Simulation summary

ZnHgSe2 (Cm, #8), ordered Cm structure with 54% unlike-atom pairs; r2SCAN (remark: doubtful: it includes the strain energy of another functional's geometry); enthalpy of formation -0.52 eV/atom
AgIrHf (Cmcm, #63); OFR2; enthalpy of formation -0.52 eV/atom
Ag2O (P42/mnm, #136); MACE-MPA-0 (machine-learned potential); enthalpy of formation -0.04 eV/atom [experiment: Ag2O (Pn-3m): formation enthalpy = -31.05 kJ/mol (298.15 K)]
CuTa (Pm-3m, #221); HSE06; enthalpy of formation 0.23 eV/atom
IrLiCs2O6 (Fm-3m, #225); PBEsol; enthalpy of formation -1.09 eV/atom
Mn2PdFe9 (P4/mmm); vdW-DF2 (remark: doubtful: it includes the strain energy of another functional's geometry); enthalpy of formation 0.17 eV/atom
Li6AsBi (P-6m2, #187); WC; enthalpy of formation -0.62 eV/atom
YScZn6 (P4/mmm); mBEEF (remark: doubtful: it includes the strain energy of another functional's geometry); enthalpy of formation -0.25 eV/atom